Computed values

crystal & symmetry & case & functional & remark & result \\
\hline
the reaction cyclo[CH2CH2CH2CHCH]* → cyclo[CH2CH2CHCHCH]* + H* on Ni/Si-terminated NiSi(111) & - & - & RPBE//rev-vdW-DF2 & - & ETS − EIS, with the adsorbed reactant as initial state 1.25 eV; saddle-point energy with respect to the gaseous reactant 0.51 eV \\
InMe3 adsorbed on bare monoclinic HfO2(-111) & - & coverage 0.76 per nm², intact & HSE06-D3//r²SCAN+rVV10 & not checked against measurements & adsorption energy (negative if bound) -1.65 eV \\
Si₂N₂O & Cmc2₁, orthorhombic & nitrogen on the oxygen site, charge -1, Cs symmetry & r2SCAN meta-GGA & - & ⟨d(N–Si)⟩ over 2 Si neighbors of the defect N 1.618 angstrom; total spin moment m_spin 0 Bohr magnetons \\
the gas-phase dissociative electron attachment e⁻ + AlCl(NH2)2 → Al(NH2)2 + Cl⁻ & - & - & ωB97M-V//ωB97X-D3(BJ) & not checked against measurements & thermochemical threshold Eth(0 K) 1.78 eV \\
HfO₂/Si(001) interface with a nearby oxygen vacancy & - & 3.8 Å into the amorphous HfO2 from interface 1, the upper (001) face of Si against HfO2, at a site bonded to 4 Hf, Fermi level at the VBM of Si, against O2 molecules & r2SCAN meta-GGA & one site in one model; not checked against measurements & ΔEf, charge state +1 4.68 eV; ΔEf, charge state 0 6.25 eV \\
Si(001)-(2×1):Cl with rebonded SB steps & - & reaction Ge2H6(g) + Cl* → GeH3* + GeH3Cl(g) (exchange with a surface group; the two bonds swap partners) at a surface Si atom that is rebonded to a step, 4.73 nm² cell & HSE06-D3(BJ)//r²SCAN+rVV10 & not checked against measurements & barrier height referenced to the adsorbed state 2.22 eV; ETS − E(separated reactants) 1.80 eV; overall reaction barrier, maximum energy rise from any state to a subsequent state, including product desorption 2.22 eV \\
polar orthorhombic (Pca21) Hf₀.₅Zr₀.₅O₂ with Al on 6.25% of the cation sites and compensating vacancies on 1.56% of the O sites & - & (001) film at 0% biaxial strain, one quasi-random Hf15Zr15Al2O63 cell, lowest unconstrained path found for polarization reversal in 32 formula units & HSE06 on r²SCAN+rVV10 geometries & not checked against measurements; the saddle is unconfirmed & ferroelectric switching barrier 19.0 meV per formula unit \\
CaIr₂Ge₂ & I4/mmm, tetragonal & r2SCAN structure & r²SCAN+SOC & - & ballistic conductance per unit area across the (001) plane 0.455 ×10¹⁵ S/m²; ballistic conductance per unit area across the (100) plane 0.354 ×10¹⁵ S/m²; ballistic conductance per unit area across the (110) plane 0.333 ×10¹⁵ S/m²; ballistic conductance per unit area across the (101) plane 0.370 ×10¹⁵ S/m²; ballistic conductance per unit area across the (111) plane 0.344 ×10¹⁵ S/m² \\
amorphous InGaZnO₄ with a low mass density of 4.75 g cm⁻³ & - & Zn atom (bonded to 4 O; 2.86 Å from the defect) at an O vacancy (charge +2; the missing O was bonded to 1 Ga and 2 Zn; nearest metals Ga at 2.5 Å, Zn at 2.8 Å, Zn at 2.9 Å, In at 3.0 Å and Ga at 3.7 Å) & r2SCAN meta-GGA & such values missed their lab check; a learned potential made the glass & ⁶⁷Zn quadrupole coupling constant (C_Q) 26.9 MHz; ηQ 0.55 \\
amorphous 2:3:1 indium-gallium-zinc oxide & - & O atom (bonded to 3 Ga; 3.59 Å from the defect) at interstitial H (charge +1; as a hydroxyl; nearest metals Ga at 2.6 Å, Zn at 2.6 Å, Ga at 2.6 Å, Ga at 2.9 Å and Ga at 3.3 Å) & HSE06 on r²SCAN geometries & such values missed their lab check; a learned potential made the glass & C_Q(¹⁷O) 5.62 MHz \\
reaction Al(acac)Cl* → AlCl* + acac* on Al-terminated RuAl(100) & - & acac: acetylacetonate & rev-vdW-DF2 & this method missed its lab check & ETS − EIS, with the adsorbed reactant as initial state 1.90 eV \\
non-crystalline Al₂O₃ with an areal fluorine density of 7.2 atoms nm⁻² & - & reaction F* + SiMe3(NMe2) → NMe2* + SiMe3F (SiMe3(NMe2) = (dimethylamino)trimethylsilane), 1.11 nm² cell, gas at 10 Pa & transition-state theory on r²SCAN+rVV10 & not checked against measurements; one patch of a glass that a learned potential made; other bonds change too; the slab has a lower form & Ea,des of the gaseous product at 250 °C (Arrhenius) 0.89 eV; base-10 logarithm of the Arrhenius A factor for release of the gaseous product from the surface, in s⁻¹, at 250 °C 16.6; log10 of the rate coefficient for desorption of the gaseous product in s⁻¹ at 250 °C 8.0 \\